Calculated properties

Zr5Rh2Pt (Fmmm), neutral Rh vacancy, 32-atom cell
functional: DFT (r2SCAN)
D(E) averaged from about 0.4 eV below to about 0.4 eV above EF: 1.014 states/eV per atom

Cd₄NaAs₃ (R3̄m, No. 166), (112̄0)-oriented surface, 11.1 Å slab
functional: hybrid DFT (HSE06)
remark: doubtful: it includes the strain energy of another functional's geometry
E_surf: 0.49 J m-2

AlPdCaSi₂ (I4̄m2, No. 119), (100)-oriented surface, 8.1 Å slab
functional: DFT (r2SCAN)
WF: 4.03 eV

Al₂In₃P₂As₃ (Imm2, No. 44)
functional: DFT-PBEsol
effective mass of electrons: 0.06 m0

Al₂Ag₂Y (P4/nmm, No. 129), (110)-oriented surface, 6.4 Å slab
functional: DFT (r2SCAN)
E_surf: 1.35 J m-2

Zn₂CdPbSe₄ (I4̄, No. 82), (100)-oriented surface, 12.2 Å slab
functional: DFT-PBEsol
remark: doubtful: the cells may differ in a second way, such as a distortion that only some of them made, so their differences needn't come from the stated change
E_surf: 0.54 J m-2

AlGa₇P₂Sb₆ (Cm, No. 8), Sn atom occupying a Ga lattice site (site 4 of 7), sublattice concentration 1/21
functional: DFT-PBEsol
calculated energy separation between the highest filled and lowest empty states: 0.000 eV

Mo₂WNbSi₈ (I4/mmm, No. 139), neutral missing Mo atom, 24-atom simulation cell, with respect to the elemental phases
functional: DFT-PBEsol
defect formation enthalpy ΔHf: 4.27 eV

G-phase Al₁₂Mn
functional: PBEsol+DMFT
long-time d-shell moment in the paramagnet (maximum over sites): 0.233 Bohr magnetons
largest equal-time local magnetic moment of any d shell: 1.952 Bohr magnetons

α-RbN₃ (I4/mcm, No. 140), Ra atom occupying a Rb lattice site, sublattice concentration 1/8
functional: DFT-PBEsol
substitutional energy: 0.74 eV

In₃P₂As (Cc, No. 9), (010)-oriented surface, 12.6 Å slab
functional: hybrid DFT (HSE06)
EA: 3.87 eV

Al₂Bi₂BaO₇ (R32, No. 155), Cd atom occupying an Al lattice site, with 25% cadmium
functional: hybrid DFT (HSE06)
unit cell dimension a: 5.586 angstrom
c-axis length: 24.16 angstrom
average of the 4 shortest interatomic distances from the doping site: 2.168 angstrom
relative change in volume per atom: 2.505 %

Cu₂Ag (C2/m, No. 12), neutral missing Cu atom (site 3 of 3), simulation box of 36 atoms
functional: hybrid DFT (HSE06)
D(E) averaged from about 0.4 eV below to about 0.4 eV above EF: 0.244 states/eV per atom

Mg3La2Zn3 (R3m), (11-20) surface, 12.5 Å film
functional: DFT-PBEsol
calculated band gap: 0.00 eV

RbKBi2O4 (C2), (100) surface, 6.5 Å film
functional: DFT-PBEsol
EA: 2.44 eV

Ni₂GeSi (Pmc2₁, No. 26), (010)-oriented surface, 11.3 Å slab
functional: MACE-MPA-0 (machine-learned potential)
E_surf: 1.86 J m-2